Calculated properties

Calculations on the (110) surface of CaZn2 [Imma] (ending in Zn over Ca) with DFT (r2SCAN) yield a tensile surface stress averaged over directions of 0.6 N/m.
Calculations on a (11-21)-oriented hexagonal Mg2MoB6 surface [No. 191] (outermost layer 3 B, subsurface Mg2Mo) with DFT (r2SCAN) yield a tensile surface stress averaged over directions of 2.3 N/m.
With DFT (r2SCAN), we obtain for a (011)-oriented monoclinic MgWO4 surface (outermost layer O, subsurface Mg) a tensile surface stress averaged over directions of 0.8 N/m.
With DFT (r2SCAN), we obtain for a (010)-oriented monoclinic Zr2TaC2 surface [No. 15] (outermost layer a half layer of Zr, subsurface a half layer of Zr and ZrC2) a tensile surface stress averaged over directions of 0.3 N/m.